Computed values

- amorphous SiBCN with 8% H (modelled as Si28B24N54C8H10), reaction Si-N + HF → Si-F + H-N of one molecule with one Si-N bond, mean over 3 typical bonds: PBE0-D3(BJ) on r2SCAN+rVV10 geometries (remark: the same calculation in r2SCAN+rVV10 missed its lab check on reaction energies; the glass is a bond-switching model; this glass's gap and easiest reactions may be those of defects; many such bonds gave no path; at some sites the attacked bond doesn't fully break) ΔE_rxn (vs. free molecule + empty glass, negative = favourable) -0.20 eV